Task: estimate the DFT-LDA result for tetragonal Mg3HgO4 (magnesium mercury oxide) (space group P4/nmm).
Answer: electronic DOS in a window of about ±0.4 eV centered on the Fermi energy 0.038 states/eV per atom